{"formula": "Zr₆C", "sg": "#162", "xc": "DFT-LDA", "volume per atom [Å³ per atom]": 20}
{"formula": "Pb₂Sn₂MgS₅", "sg": "#160", "case": "6 GPa", "xc": "r²SCAN", "volume per atom [Å³ per atom]": 22}
{"formula": "Sc3CoGa3Ge2", "sg": "P-62m", "case": "-1.5% uniaxial strain along [1-100]", "xc": "r2SCAN+rVV10", "volume per atom [Å³ per atom]": 16}
{"formula": "NiPtAgCuTi₄", "sg": "#25", "xc": "r²SCAN", "volume per atom [Å³ per atom]": 15}